Calculated properties

compound & space group & system & method & remark & result \\
\hline
IGZO & #10 & In-site Hf, Ga and Zn ordered in rows, charge +1, on the In site with 6 O at 2.17 to 2.23 Å, atom: O with 2 Ga at 1.86 to 2.06 Å and 2 Zn at 2.04 Å, 5.0 Å from the defect & HSE06 ΔSCF on r²SCAN geometries & such values missed their lab check & O 1s core-level shift relative to the same site in the perfect crystal 0.73 eV; O 1s core-level shift with respect to the site-averaged pristine bulk value 0.79 eV \\
a-In–Ga–Zn–O with cation ratio In:Ga:Zn = 2:3:1 & - & O atom (neighbours Ga at 1.85 Å (which has 4 O), Zn at 1.98 Å (5 O), In at 2.07 Å (4 O)), non-defective cell, melt-quench realization 2 & LAK ΔSCF on r²SCAN geometries & not checked against measurements; a learned potential made the glass & E_B(O 1s) − ⟨E_B(O 1s, defect-free film)⟩ 0.66 eV \\
wurtzite zinc oxide & - & Zn-site vacancy neighboring Zn-site Al, charge -1, atom: O with 1 Al at 1.73 Å and 2 Zn at 1.93 to 1.94 Å, 1.7 Å from the defect & PBEsol ΔSCF on r²SCAN geometries & such values missed their lab check & O 1s core-level shift relative to the perfect crystal -0.64 eV \\
β-Si3N4(0001) with 6.0 NH2 and 6.0 NH per nm² & - & O atom (in a molecule with no bond to the surface; bonded to H and C; donating an H bond to N) of intact adsorbed acetic acid, coverage 0.67 per nm² & HSE06 ΔSCF on r²SCAN+rVV10 geometries & not checked against measurements & ΔBE(O 1s) vs. O bonded to H and C in AcOH(g) -3.40 eV \\
adsorbate-free Ru (0001) facet & - & O atom (in CO; bonded to C) of reacted RuCpEt(CO)2 (split into C8H10ORu (on Ru) and CO (on Ru)), coverage = 0.99/nm2 & r²SCAN ΔSCF on r²SCAN+rVV10 geometries & not checked against measurements; other products may be lower & core-level O 1s binding-energy shift (relative to O bonded to C in gaseous RuCpEt(CO)2, after adding the adsorbate-free surface's work function) -3.53 eV; initial-state part of the O 1s shift (relative to O bonded to C in gaseous RuCpEt(CO)2, after adding the adsorbate-free surface's work function) -0.30 eV; final-state (screening) part of the O 1s shift (relative to O bonded to C in gaseous RuCpEt(CO)2, after adding the adsorbate-free surface's work function) -3.23 eV \\
o-phase Hf0.5Zr0.5O2(100) on an amorphous SiO2 layer & - & O atom (bonded to 1 Si at 1.61 Å and 1 Hf at 2.10 Å with an angle of 128°; 4.9 Å from the defect's centre; 0.7 Å into the amorphous SiO2 from the interface) at an O vacancy (charge 0; 0.4 Å into the orthorhombic Hf0.5Zr0.5O2 from the interface) in a stack & HSE06 ΔSCF & atoms' shifts narrowly missed their lab check; one small model of the interface; the alloy is an ordered stand-in; includes this model's interface dipole & core-level O 1s binding-energy shift (relative to the mean line inside the orthorhombic Hf0.5Zr0.5O2 without the defect) -0.28 eV \\
amorphous In-Ga mixed oxide with a molar In-to-Ga ratio of 3:1 & - & O atom (neighbours Ga at 1.84 Å (which has 4 O), In at 2.10 Å (6 O), In at 2.17 Å (6 O); 2.51 Å from the defect) at an O vacancy (charge 0; the missing O was bonded to 1 In and 2 Ga; nearest metals Ga at 1.5 Å, In at 1.9 Å, Ga at 2.4 Å, Ga at 2.7 Å and Ga at 3.5 Å) & r²SCAN ΔSCF & not checked against measurements; a learned potential made the glass & E_B(O 1s) − ⟨E_B(O 1s, defect-free film)⟩ -0.56 eV \\
SiO2(101) (α-cristobalite, single SiOH: 4.9 nm⁻²) & - & O atom (in C7H9O2Si; bonded to C and Si; accepting an H bond from O) of the adsorbed product of the step O-SiPh(OMe)2* + H2O → O-SiPh(OH)(OMe)* + MeOH (earlier: SiPh(OMe)3 binds at O-H and loses OMe as MeOH), coverage = 0.61/nm2 & PBEsol ΔSCF on r²SCAN+rVV10 geometries & not checked against measurements; the product may have lower forms & core-level O 1s binding-energy shift (relative to O bonded to C and Si in gaseous SiPh(OMe)3) 0.15 eV \\
amorphous In-Ga mixed oxide with a molar In-to-Ga ratio of 2:1 & - & O atom (neighbours Ga at 1.88 Å (which has 4 O), Ga at 1.90 Å (4 O), In at 2.13 Å (5 O); 2.63 Å from the defect) at interstitial H (charge -1; as H on metal; nearest metals In at 1.9 Å, Ga at 2.4 Å, In at 2.6 Å, Ga at 2.9 Å and In at 3.0 Å) & LAK ΔSCF on r²SCAN geometries & not checked against measurements; a learned potential made the glass; usually not the lowest form at this charge; without the cell's charged background, about 0.2 eV higher per unit of positive charge & E_B(O 1s) − ⟨E_B(O 1s, defect-free film)⟩ 0.07 eV \\
a-In–Ga–Zn–O with cation ratio In:Ga:Zn = 1:2:1 & - & hydroxyl's O at interstitial H (charge -1; with two electrons trapped on metals) & LAK ΔSCF on r²SCAN geometries & a learned potential made the glass; without the cell's charged background, about 0.2 eV higher per unit of positive charge; some sites may ionize in a larger cell; most sites include a lasting rearrangement of the glass; most sites are probably less stable than at charge +1 & average O 1s chemical shift from the mean oxygen binding energy in the defect-free film (16 sites) 1.10 eV; lowest O 1s core-level shift among 16 sites, relative to the mean O 1s binding energy of the defect-free film 0.05 eV; ΔBE(O 1s) relative to the O mean in the defect-free film (max of 16 sites) 2.05 eV; O 1s XPS binding energy shift from the oxygen average of the defect-free film, mean of the 3 sites coordinated to 1 Ga and 1 Zn 1.03 eV; O 1s XPS binding energy shift from the oxygen average of the defect-free film, mean of the 5 sites coordinated to 1 In and 1 Ga 0.89 eV \\
monoclinic gallium oxide & - & interstitial Ga neighboring O-site S, charge +1, on the Ga site with 6 O at 1.94 to 2.08 Å and the O site with 3 Ga at 1.84 to 1.94 Å, atom: O with 4 Ga at 1.90 to 2.13 Å, 2.1 Å from the defect & PBEsol ΔSCF on r²SCAN geometries & such values missed their lab check & O 1s core-level shift relative to the same site in the perfect crystal 0.89 eV; O 1s core-level shift with respect to the site-averaged pristine bulk value 1.00 eV \\
hydroxylated (-111) surface of monoclinic HfO2 with 2.3 terminal and 2.3 bridging OH groups per nm² & - & O atom (bonded to C and Si, and to Hf of the surface; one of 2 alike) of intact adsorbed Si(nPr)(OMe)3, coverage = 0.76/nm2 & r²SCAN ΔSCF on r²SCAN+rVV10 geometries & not checked against measurements & core-level O 1s binding-energy shift (relative to O bonded to C and Si in gaseous Si(nPr)(OMe)3) -0.82 eV; initial-state part of the O 1s shift (relative to O bonded to C and Si in gaseous Si(nPr)(OMe)3) 0.80 eV; final-state (screening) part of the O 1s shift (relative to O bonded to C and Si in gaseous Si(nPr)(OMe)3) -1.62 eV \\
a-In–Ga–Zn–O with cation ratio In:Ga:Zn = 1:1:4 & - & O atom (neighbours Ga at 1.90 Å (which has 5 O), In at 2.10 Å (6 O), Zn at 2.11 Å (4 O), Zn at 2.20 Å (4 O); 2.79 Å from the defect) at an O vacancy (charge 0; the missing O was bonded to 1 Ga and 3 Zn; nearest metals Zn at 1.5 Å, Ga at 1.6 Å, Zn at 2.2 Å, Zn at 2.6 Å and Zn at 2.8 Å) & r²SCAN ΔSCF & not checked against measurements; a learned potential made the glass; includes a lasting rearrangement of the glass & E_B(O 1s) − ⟨E_B(O 1s, defect-free film)⟩ -0.14 eV \\
clean RuAl(110) surface & - & O atom (bonded to S) of intact adsorbed SO2, coverage = 1.00/nm2 & r²SCAN ΔSCF on r²SCAN+rVV10 geometries & not checked against measurements & O 1s BE shift (after adding the work function of the surface without adsorbates, reference: O attached to S in SO2 vapor) -5.24 eV; initial-state contribution to the O 1s core-level shift relative to O bonded to S in gas-phase SO2, with the work function of the adsorbate-free surface added -1.53 eV; final-state relaxation contribution to the O 1s chemical shift from oxygen bonded to sulfur in the free SO2 molecule, vacuum-referenced by adding the adsorbate-free surface's work function -3.71 eV \\
HZO & #7 & O-site vacancy neighboring Hf-site Ga, polar orthorhombic phase, Hf and Zr in alternate (001) planes, charge -1, on the O site with 2 Hf at 2.04 to 2.14 Å and 1 Zr at 2.17 Å, atom: O with 1 Ga at 2.14 Å, 2 Zr at 2.17 to 2.22 Å and 1 Hf at 2.23 Å, 2.1 Å from the defect & PBEsol ΔSCF on r²SCAN geometries & such values missed their lab check & O 1s core-level shift relative to the same site in the perfect crystal -0.50 eV; O 1s core-level shift with respect to the site-averaged pristine bulk value -0.28 eV \\
clean AlN(10-10) surface & - & O atom (bonded to H and O; donating an H bond to N) of intact adsorbed H2O2, coverage = 1.08/nm2 & PBEsol ΔSCF on r²SCAN+rVV10 geometries & not checked against measurements; at best metastable, as a reacted form is lower; less sure, as electrons probably drifted into a level that the hole pulls down & BE(O 1s) − BE(O 1s of O bonded to H and O in gaseous H2O2) -3.81 eV \\
adsorbate-free Ir (111) facet & - & O atom (bonded to C; O-C 1.17 Å; one of 3 alike) of intact adsorbed Mo(CO)6, coverage = 0.98/nm2 & r²SCAN ΔSCF on r²SCAN+rVV10 geometries & not checked against measurements; at best metastable, as a reacted form is lower & core-level shift (CLS) of O 1s, after addition of the surface's pre-adsorption work function, with respect to O bound to C in the free hexacarbonylmolybdenum(0) molecule -3.08 eV; initial-state part of the O 1s shift (relative to O bonded to C in gaseous hexacarbonylmolybdenum, after adding the adsorbate-free surface's work function) -0.59 eV; final-state (screening) part of the O 1s shift (relative to O bonded to C in gaseous hexacarbonylmolybdenum, after adding the adsorbate-free surface's work function) -2.49 eV \\
rutile titanium dioxide & #136 & O-site F neighboring O-site F, charge +2, atom: O with 3 Ti at 1.82 to 2.02 Å, 3.9 Å from the defect & r²SCAN ΔSCF & such values missed their lab check & O 1s core-level shift relative to the perfect crystal 0.28 eV; O 1s BE shift due to initial-state effects, relative to the perfect lattice 0.20 eV; final-state contribution to the O 1s core-level shift relative to the perfect crystal 0.08 eV \\
clean hexagonal La2O3(0001) & - & surface O atom (bonded to 5 La; 2.0 Å below the adsorbate-free surface's top heavy atom) beside the adsorbed product of the step HfCl4 → HfCl3* + Cl*, coverage = 0.83/nm2 & PBEsol ΔSCF on r²SCAN+rVV10 geometries & its lab check passed, but had no case like this; the substrate's O line converged slowly; the product may have lower forms; a little less sure, as it converged slowly & oxygen 1s core-electron binding energy shift (ΔCEBE) from the same level in the substrate -0.21 eV \\
a-In–Ga–Zn–O with cation ratio In:Ga:Zn = 3:1:2 & - & O atom (neighbours Ga at 1.86 Å (which has 5 O), Zn at 1.94 Å (4 O), Ga at 2.00 Å (5 O), Zn at 2.08 Å (4 O)), non-defective cell, melt-quench realization 2 & LAK ΔSCF on r²SCAN geometries & not checked against measurements; a learned potential made the glass & E_B(O 1s) − ⟨E_B(O 1s, defect-free film)⟩ 0.64 eV \\
a-In–Ga–Zn–O with cation ratio In:Ga:Zn = 3:1:1 & - & O atom (neighbours Zn at 1.95 Å (which has 4 O), In at 2.08 Å (4 O), In at 2.20 Å (6 O), Zn at 2.22 Å (5 O); 2.69 Å from the defect) at an O vacancy holding one H (charge +1; as H on metal; the missing O was bonded to 1 In and 3 Zn; nearest metals In at 2.0 Å, Zn at 2.1 Å, Zn at 2.2 Å, Zn at 2.7 Å and Zn at 3.2 Å) & r²SCAN ΔSCF & not checked against measurements; a learned potential made the glass; without the cell's charged background, about 0.2 eV higher per unit of positive charge & E_B(O 1s) − ⟨E_B(O 1s, defect-free film)⟩ 0.09 eV \\
TiN(001)–amorphous HfO2–TiN(001) junction & - & O atom (bonded to 4 Hf at 2.04 to 2.83 Å; 2.6 Å from the defect's centre; 4.5 Å into the amorphous HfO2 from the electrode's outer plane) at an O vacancy (4.3 Å into the amorphous HfO2 from the electrode's outer plane) in a stack & LAK ΔSCF on r²SCAN geometries & atoms' shifts narrowly missed their lab check; one small model of the interface; the stack has a lower, rebuilt form; the shift's zero is unsure by a few tenths of an eV & O 1s binding energy minus its average over sites 3 to 5.5 Å from the metal in amorphous HfO2 without the defect -0.20 eV \\
c-indium oxide & - & interstitial O neighboring In-site Zr, charge +1, on the In site with 6 O at 2.13 to 2.23 Å, atom: O with 1 O at 1.48 Å, 1 Zr at 2.09 Å and 1 In at 2.13 Å, part of the defect & PBEsol ΔSCF on r²SCAN geometries & such values missed their lab check & O 1s core-level shift relative to the perfect crystal 2.47 eV \\
Si0.5Ge0.5(100)-(2×1):H with one H per dimer atom & - & O atom (in C4H12HfO4; bonded to C and Hf; O-C 1.40 Å, O-Hf 1.95 Å) of reacted Hf(OMe)4 (inserted into a surface Ge-Si bond), coverage = 0.82/nm2 & r²SCAN ΔSCF on r²SCAN+rVV10 geometries & not checked against measurements; one random arrangement of the alloy; other products may be lower & O 1s core-level shift (CLS) from the O with bonded neighbors C and Hf in an isolated Hf(OMe)4 molecule -0.93 eV; initial-state part of the O 1s shift (relative to O bonded to C and Hf in gaseous Hf(OMe)4) 0.56 eV; final-state (screening) part of the O 1s shift (relative to O bonded to C and Hf in gaseous Hf(OMe)4) -1.49 eV \\
alpha-alumina & - & O-site vacancy neighboring Al-site La, charge 0, atom: O with 3 Al at 1.83 to 1.92 Å and 1 La at 2.58 Å, 2.6 Å from the defect & PBEsol ΔSCF on r²SCAN geometries & such values missed their lab check & O 1s core-level shift relative to the perfect crystal -0.65 eV \\
amorphous Ga-Zn oxide (Ga:Zn = 2:1) & - & O atom (of a hydroxyl; neighbours Ga at 1.92 Å (which has 4 O), Zn at 2.01 Å (4 O), Zn at 2.18 Å (4 O); H at 0.985 Å; 0.98 Å from the defect) at interstitial H (charge +1; as a hydroxyl; nearest metals Ga at 2.4 Å, Zn at 2.5 Å, Ga at 2.7 Å, Ga at 2.8 Å and Zn at 2.8 Å) & LAK ΔSCF on r²SCAN geometries & a learned potential made the glass; without the cell's charged background, about 0.2 eV higher per unit of positive charge & E_B(O 1s) − ⟨E_B(O 1s, defect-free film)⟩ 1.89 eV \\
amorphous In-Ga-Zn oxide (In:Ga:Zn = 1:3:2) & - & O atom (neighbours Ga at 1.87 Å (which has 4 O), Ga at 1.87 Å (4 O), Ga at 1.88 Å (4 O)), defect-free, quenched sample 4 & HSE06 ΔSCF on r²SCAN geometries & not checked against measurements; a learned potential made the glass & E_B(O 1s) − ⟨E_B(O 1s, defect-free film)⟩ 0.79 eV \\
amorphous In-Ga-Zn oxide (In:Ga:Zn = 1:4:1) & - & O atom (neighbours Ga at 1.89 Å (which has 4 O), Ga at 1.90 Å (5 O), In at 2.18 Å (6 O)), defect-free, quenched sample 1 & r²SCAN ΔSCF & not checked against measurements; a learned potential made the glass & E_B(O 1s) − ⟨E_B(O 1s, defect-free film)⟩ 0.06 eV \\
a-In–Ga–Zn–O with cation ratio In:Ga:Zn = 4:1:1 & - & O atom (of a hydroxyl; neighbours Zn at 1.99 Å (which has 5 O), Ga at 2.07 Å (5 O), In at 2.24 Å (6 O); H at 1.025 Å; 1.03 Å from the defect) at interstitial H (charge +1; as a hydroxyl; nearest metals Zn at 2.3 Å, In at 2.6 Å, Ga at 2.7 Å, In at 2.7 Å and In at 2.9 Å) & r²SCAN ΔSCF & a learned potential made the glass; includes a lasting rearrangement of the glass; without the cell's charged background, about 0.2 eV higher per unit of positive charge & E_B(O 1s) − ⟨E_B(O 1s, defect-free film)⟩ 0.90 eV \\
MgO & Fm-3m & Ga on Mg's site, charge -1, atom: O with 5 Mg at 1.95 to 2.11 Å and 1 Ga at 2.32 Å, 2.3 Å from the defect & r²SCAN ΔSCF & such values missed their lab check & O 1s core-level shift relative to the perfect crystal -1.28 eV; O 1s BE shift due to initial-state effects, relative to the perfect lattice -0.80 eV; final-state contribution to the O 1s core-level shift relative to the perfect crystal -0.48 eV \\
amorphous In-Zn mixed oxide with a molar In-to-Zn ratio of 1:5 & - & O atom (neighbours Zn at 1.88 Å (which has 4 O), Zn at 1.93 Å (4 O), In at 2.07 Å (5 O); 3.32 Å from the defect) at an O vacancy (charge 0; the missing O was bonded to 3 In; nearest metals In at 1.8 Å, In at 1.9 Å, In at 2.3 Å, Zn at 3.1 Å and Zn at 3.2 Å) & HSE06 ΔSCF on r²SCAN geometries & not checked against measurements; a learned potential made the glass & E_B(O 1s) − ⟨E_B(O 1s, defect-free film)⟩ -0.56 eV \\
hydrogen-passivated Si(100)-2×1 surface with a single H on every dimer atom & - & O atom (in ClOS; bonded to S, and to Si of the surface) of reacted SOCl2 (split into ClOS (on Si) and Cl (on Si)), coverage = 0.85/nm2 & HSE06 ΔSCF on r²SCAN+rVV10 geometries & not checked against measurements; other products may be lower & O 1s CLS vs. S-bonded O in gas-phase SOCl2 -2.13 eV \\